Computed values

[PET-OMAD-S (machine-learned potential)] Ga1 N1, atomically thin sheet: mean 2D Young's modulus = 105.5 N/m
[PBEsol+D3(BJ)] Al2 Se1 Te1, atomically thin sheet: mean 2D Young's modulus = 64.65 N/m
[DFT (PBE)] S2 Ti1, atomically thin sheet (remark: doubtful: the smearing may have much effect on the result): mean 2D Young's modulus = 68.04 N/m
[SevenNet-l3i5 (machine-learned potential)] Ga1 In1 S2, atomically thin sheet: mean 2D Young's modulus = 41.33 N/m